Within r2SCAN+rVV10, a slab model of the orthorhombic Pca21 ZrO₂ (101) surface (free-standing, 8 cation layers) (polar along c, each face carrying 3 × 2 F in place of 3 O per 37 Å²) (remark: not checked against measurements; includes the effect of the field from its faces' net charge; it may have no barrier to the lower form; only metastable) is found to have an excess energy per surface area (mean of both faces, relative to the crystal and free HF and H2O at 0 K) of -0.901 J/m² and an energy relative to the bulk monoclinic (P21/c) phase and free HF and H2O at 0 K of -226.0 meV per cation. Within PBEsol on r2SCAN+rVV10 geometries, a free-standing (001) film of 6 cation layers cut from polar orthorhombic (Pca21) Hf0.5Zr0.5O2 (polar axis c, Hf and Zr in alternate planes, with 2 NH3 taken up on each face per 26 Å² cell, faces named by its polarization as cut) (remark: not checked against measurements; the film left that phase as it relaxed, and what it became depends on the search) is found to have an excess energy per surface area (mean of both faces, relative to the crystal and free NH3 at 0 K) of 0.313 J/m² and an energy relative to the bulk monoclinic (P21/c) phase and free NH3 at 0 K of 141.8 meV per cation. a free-standing (0001) film of 4 cation layers cut from hexagonal (P-3m1) La2O3 (indexed on a 3.9 × 3.9 × 6.1 Å cell, 2×2 cell, with 5 HF taken up on each face per 53 Å² cell) was studied in one-shot HSE06 on r2SCAN+rVV10 orbitals and geometries (remark: not checked against measurements; the film left that phase as it relaxed, and what it became depends on the search; the phase may yet survive in DFT), where its excess energy per surface area (mean of both faces, relative to the crystal and free HF at 0 K) equals -2.104 J/m², its energy relative to the bulk hexagonal (P-3m1) phase and free HF at 0 K equals -877.2 meV per cation and its energy change from the bare film (per HF taken up, negative if favorable) equals -1.885 eV.